DFT results

Calculations on an O atom (neighbours Ga at 1.83 Å (which has 4 O), Zn at 1.97 Å (5 O), Ga at 2.00 Å (4 O); 2.43 Å from the defect) at interstitial H (charge -1; as H on metal; nearest metals Ga at 1.6 Å, Ga at 2.6 Å, In at 2.7 Å, Zn at 2.9 Å and Ga at 3.0 Å) in non-crystalline InGaZnO4 with r²SCAN (remark: such values missed their lab check; a learned potential made the glass; usually not the lowest form at this charge) yield a ¹⁷O C_Q of 5.01 MHz and an asymmetry parameter of the nuclear quadrupole interaction of 0.60.